{"compound": "α-cristobalite SiO2(101) with 4.9 single silanols per nm²", "system": "etch step (*O)Si(OH)3 + H3PO4(g) → *OH + Si(OH)3(OPO(OH)2)(g) (H3PO4 breaking the last Si-O back bond; once the site has reacted with 2 H2O), 1.63 nm² cell", "method": "RPBE//r2SCAN+rVV10", "remark": "r2SCAN+rVV10 missed its lab check on barriers", "activation barrier relative to the adsorbed reactants [eV]": 2.14, "transition-state energy relative to the separated reactants [eV]": 1.68}
{"compound": "H-covered Si(110) surface, apart from the reacting sites", "system": "reaction Si2H6(g) → Si2H5* + H* (dissociative adsorption) at two bonded surface atoms (bare Si and bare Si), surface supercell of 1.25 nm²", "method": "RPBE//r2SCAN+rVV10", "remark": "r2SCAN+rVV10 missed its lab check on barriers", "activation barrier relative to the adsorbed state [eV]": 0.29, "transition-state energy relative to the separated reactants [eV]": 0.47, "reverse activation barrier E_a(rev) [eV]": 2.04, "maximum uphill energy along the reaction pathway, from any state to any later one [eV]": 0.47}